DFT results

crystal & symmetry & functional & result \\
\hline
zinc gold fluoride ZnAuF$_6$ & #148 & DFT (r2SCAN) & magnitude of the Au spin magnetic moment with spin-orbit coupling 0.40 μ_B \\
MnInBr$_2$Cl & #11 & r2SCAN+U+rVV10 & DOS effective mass m*$_{DOS}$ (holes) 6.5 m_e; valence-band effective DOS at 300 K 4.2e+20 cm⁻³; VB1–VB2 splitting in the spin channel of the VBM 0.00 eV \\